Calculated properties

Compound	Symmetry	System	Theory	Remark	net magnetic moment μ [μB per atom]
SO4	C2/c, no. 15	-	B3LYP	-	0.40
WCo3	Pm-3n, no. 223	-	TASK	-	0.74
NiCr2SnO6	R3	+1.5% biaxial strain in the (11-20) plane	AK13	-	0.40
manganese trichloride	R-3, no. 148	-	rev-vdW-DF2+SOC	-	1.00
CsMnOSe	P4/nmm, no. 129	on the lattice of TlMnOSe	r2SCAN meta-GGA	-	1.00
Ba6Ni5O15	R32, no. 155	+2% biaxial strain in the (10-10) plane	r2SCAN meta-GGA	-	0.08
Fe9Se10	P-1, no. 2	-	GGA-PBEsol	doubtful	0.38
NpRh2Ge2	I4/mmm	+1.5% uniaxial strain along [001]	r2SCAN meta-GGA	-	0.88
Ba2CuWO6	I4/mmm, no. 139	-	HSE06 hybrid DFT	-	0.10
CuCrO2	P63/mmc	spins 90° spiral	AM05	-	0.00
Fe3CoMn2	C2/m, no. 12	+1.6% biaxial strain in the (001) plane, other dimensions held	GGA-PBEsol	doubtful	0.19
W2VTaS8	Imm2, no. 44	-	HSEsol	-	0.16